Calculated properties

According to transition-state theory on RPBE, a single Au adatom at a close-packed step on vicinal Ni(100) (remark: the same calculation in r2SCAN+rVV10 missed its lab check on barriers) has an intralayer hop rate per path on the terrace, 25 °C of 38000 s⁻¹, an intralayer hop rate per path on the terrace, 100 °C of 1.3e+06 s⁻¹, an intralayer hop rate per path on the terrace, 250 °C of 7.3e+07 s⁻¹ and an intralayer hop rate per path on the terrace, 400 °C of 6.9e+08 s⁻¹. According to ωB97M-V/SMD//B3LYP-D4, the 1st intermediate of aq. Si-N cleavage by HF (SiF₃-N(CH₃)₂, cluster model for SiCN) (3 further explicit waters, etchant at 1 mol/L, associative path; at this point: adduct) has a Wiberg bond index (WBI) for the Si-N bond to the departing group of 0.71, a q_IAO(central Si) of 1.99 e and a partial charge on the leaving nitrogen from intrinsic atomic orbital analysis of -0.70 e. According to RPBE//rev-vdW-DF2, MoCl₅_ads + Si_ads → MoCl₄_ads + SiCl_ads on the tetragonal MoSi₂(110) surface terminated by both Mo and Si (remark: this method puts whole depositions too far uphill) has an energy change of the surface reaction, each species adsorbed on its own of -0.34 eV. According to PBEsol on HSE06 geometries, B on Si's site next to interstitial Li in α-quartz SiO2 in P3221 (charge +1, spin 1/2, about C1 symmetry, nucleus: O with 1 Si at 1.67 Å and 1 Li at 1.90 Å, with the most spin) has a ¹⁷O Fermi contact term of -22.8 MHz, an anisotropic ¹⁷O hyperfine coupling constant b (A∥ = a + 2b) of -105 MHz, an e²qQ/h for ¹⁷O of -11.5 MHz and a net spin within the atom's Voronoi cell of 0.713 electrons. At the HSE06 level, interstitial H in amorphous In-Sn-Zn oxide (In:Sn:Zn = 3:1:2) (145-atom sample no. 3, Fermi level at the conduction band minimum, against ½H2) (remark: a learned potential made the glass; not checked against measurements) shows a formation energy at the most stable site in charge state +1 of -1.34 eV, an energy of formation at the most favourable site (charge -1, only the hydride included at -1) of 1.21 eV and an E_form at the most stable site (OH beside 2 trapped e⁻, q = -1) of 0.23 eV. At the r2SCAN level, an In atom (bonded to 5 O; 3.64 Å from the defect) at an O vacancy holding two H (charge 0; as two H on metals; the missing O was bonded to 4 Zn; nearest metals Zn at 1.7 Å, Zn at 2.0 Å, Zn at 2.5 Å, Zn at 3.1 Å and Zn at 3.4 Å) in amorphous In-Zn oxide (In:Zn = 1:3) (remark: not checked against measurements; a learned potential made the glass; includes a lasting rearrangement of the glass; with the core hole its sign may differ) shows a ΔE_B(In 1s, initial state) with respect to the pristine-film In average of -0.01 eV and a change in the atom's initial-state In 1s binding energy on introducing the defect of -0.01 eV. At the r2SCAN on HSE06 geometries level, La on Hf's site next to a vacancy of O in HfZrO4 in Pc (polar orthorhombic phase, Hf and Zr in alternate (001) planes, charge -2, spin 1/2, on the O site with 2 Hf and 1 Zr at a mean 2.11 Å, about C1 symmetry, nucleus: Hf with 6 O at 2.06 to 2.27 Å, 3.36 Å from the atom with the most spin) (remark: hardly checked against measurements for such a metal; the isotropic part lacks core polarization) shows a ¹⁷⁷Hf Fermi contact hyperfine interaction of -32.3 MHz and a ¹⁷⁷Hf dipolar HFC A_dip (A∥ = A_iso + 2A_dip) of 2.05 MHz. At the HSE06 on r2SCAN geometries level, an O atom (of a hydroxyl; neighbours Ga at 1.88 Å (which has 4 O), In at 2.18 Å (6 O); H at 0.969 Å; 0.97 Å from the defect) at interstitial H (charge +1; as a hydroxyl; nearest metals Ga at 2.4 Å, In at 2.6 Å, Zn at 2.7 Å, Ga at 2.9 Å and Zn at 3.4 Å) in low-density amorphous structure of InGaZnO₄ at 5.24 grams per cubic centimetre (remark: such values missed their lab check; a learned potential made the glass) shows a ¹⁷O QCC (C_Q) of -6.61 MHz and an electric-field-gradient (EFG) asymmetry η of 0.87. At the PBEsol on HSE06 geometries level, a technetium dopant on a hafnium site in monoclinic hafnia (charge -1, spin 1, about C1 symmetry, nucleus: O with 1 Tc at 2.00 Å and 2 Hf at 2.04 to 2.07 Å, 2.0 Å from the atom with the most spin) shows a ¹⁷O Fermi contact term of -0.80 MHz, an anisotropic ¹⁷O hyperfine coupling constant b (A∥ = a + 2b) of -3.48 MHz, an e²qQ/h for ¹⁷O of -2.37 MHz and a net spin within the atom's Voronoi cell of 0.077 electrons. At the PBE0-D3(BJ) on r2SCAN+rVV10 geometries level, the reaction Hf-O + H2 → Hf-H + H-O of one molecule with one Hf-O bond in vitreous Hf₂Si₂O₅N₂ (one representative bond, d(Hf–O) = 2.11 Å, attacked Hf bound to 4 O + 2 N, leaving O to 1 Si + 2 Hf, angles to the bond at O = 97°, 100°) (remark: not checked against measurements; a learned potential made the glass; other bonds change too; the search is unsure in glasses with a metal) shows an energy of the molecular precursor state relative to the gas-phase molecule plus the empty glass of 0.23 eV. At the rev-vdW-DF2 level, SiH₄ on IrSi(011) (axes b < a < c), Si termination, precovered with 5.7 F per nm² (1.57 nm² surface supercell) (remark: this method missed its lab check on clean surfaces; the surface itself rearranges; an adsorbed state may be short-lived; it may split as it lands; the layer has a lower arrangement that the search missed) shows an adsorption energy (negative values indicate binding) of -0.53 eV. According to PBEsol, the band of the antisymmetric C-H stretch of CH3 bonded to N (mixed with the C-H stretch of CH3 bonded to N; the 2nd highest in wavenumber of 3 such; 9 modes per cell) at the reacting site after the step Ti(NMe2)4 → Ti(NMe2)3* + NMe2* on bare Ir(111) (1.0 nm² cell) (remark: such values missed their lab check in r2SCAN+rVV10; the product may have lower forms) has a harmonic freq. (intensity-weighted avg.) of 2933 cm⁻¹. At the HSE06 on r2SCAN geometries level, a Ga atom (neighbours O at 1.85, 1.86, 1.90 and 1.92 Å; nearest metal Ga at 2.87 Å; 1.82 Å from the defect) at an O vacancy (charge +2; the missing O was bonded to 2 Ga and 1 Zn; nearest metals Ga at 1.8 Å, Zn at 2.3 Å, Ga at 2.4 Å, Ga at 3.1 Å and Ga at 3.1 Å) in amorphous gallium zinc oxide with an atomic Ga:Zn ratio of 2:1 (remark: such values missed their lab check; a learned potential made the glass) shows a ⁷¹Ga C_Q of 34.6 MHz and an electric-field-gradient (EFG) asymmetry η of 0.14. At the r2SCAN+rVV10 level, the reaction Si-O + H2 → Si-H + H-O of one molecule with one Si-O bond in vitreous Zn₂SiO₄ (single Si–O bond (1.6 Å) selected for a low-lying transition state, with the Si under attack coordinated by 4 O and the leaving O coordinated by 1 Si + 1 Zn, angle to the bond 109°, product state) (remark: a learned potential made the glass; other bonds change too; reducing the cations instead may be far more favourable) shows a net charge on the attacked Si by Bader partitioning of 3.11 e, a Bader charge on the leaving O atom of -1.29 e, a QTAIM charge of the molecule's attacking H atom of -0.68 e and a Bader charge q(H) of the transferred atom of 0.64 e. According to rev-vdW-DF2//r2SCAN+rVV10, adsorbed Cl₂ on hydroxylated bixbyite-type In₂O₃(111), 3.4 bridging OH/nm² (coverage 0.56 × 10¹⁴ cm⁻², molecular state) (remark: not checked against measurements; partly dissociated, with a bond stretched by over 18%; a bond of the surface opens) has an E_ads (negative for stable adsorption) of -0.79 eV. According to r2SCAN-D4//ωB97X-D3(BJ), the gas-phase protolysis PtCl2(CO)2 + H2O2 → Pt(OOH)Cl(CO)2 + HCl (remark: the same calculation in ωB97M-V missed its lab check on activation energies) has an enthalpy of the singlet transition state relative to the separated reactants at 298 K of 53.4 kJ/mol.